With AMSET without the carriers' screening of phonons (r2SCAN's bands fitted to HSE06's, with spin-orbit coupling), we obtain for Ga2Se5 (I4/m) (temperature: 900, bands: hse06, carriers: holes, doping: 19) an AMSET-predicted Seebeck coefficient α at nh = 10¹⁹ cm⁻³ and T = 900 K of 569 μV/K, a p-type PF_max (AMSET, 900 K) of 12.3 μW/(cm K²), a peak thermoelectric power factor (PF) for holes along the most favorable axis calculated with AMSET at 900 K of 15.2 μW/(cm K²), an AMSET p-type PF_best/PF_worst at 900 K and the optimal doping for the best axis of 2.3 and a peak p-type ZT at 900 K with an assumed lattice thermal conductivity of 0.87. With HSE06, we obtain for Mg3Al2Sb4 (P-3m1) a volumetric mass density of 4.01 g/cm³ and a ΔE vs. competing phases of 191 meV/atom. With r2SCAN+rVV10, we obtain for MgHg2CdTe4 (I-42m) a magnetic moment of 0.0 μB per atom. With HSE06, we obtain for MoO2Cl2 (C2/m) a calculated smallest direct band-gap energy Eg,dir of 2.99 eV and a calculated band gap including spin-orbit coupling of 2.98 eV.